Calculated properties

Q: What does PBEsol with spin–orbit coupling + Landauer transport give for the twin boundary on (42-61) in WC-type WC (remark: the same calculation in r2SCAN missed its lab check on pure metals' clean boundaries; a lower structure may exist)?
A: The specific resistance is 8.61 fΩ m², the mean electron reflection probability is 70.2 % and the Landauer conductance per area is 0.08152 ×10¹⁵ S/m².

Task: estimate the r²SCAN + Landauer transport result for the Σ75 (7-51)[11-2] symmetric tilt grain boundary in rock-salt TaC (remark: this method missed its lab check on pure metals' clean boundaries; a lower structure may exist; may not be converged).
Answer: specific resistance 1.45 fΩ m², mean electron reflection probability 61.0 % and Landauer conductance per area 0.4215 ×10¹⁵ S/m²

Task: estimate the PBEsol + Landauer transport result for the Ir2Si-terminated MnP-type IrSi(101) / 7.3 O atoms per nm² / Ir2Si-terminated MnP-type IrSi(101) junction (aligned leads with parallel close-packed rows, layers given bottom to top) (remark: the same calculation in r2SCAN missed its lab check on sharp joins of pure metals; an idealized interface; may not be converged; a lower structure may exist).
Answer: specific resistance 11.5 fΩ m², mean electron reflection probability 74.6 % and Landauer conductance per area 0.06469 ×10¹⁵ S/m²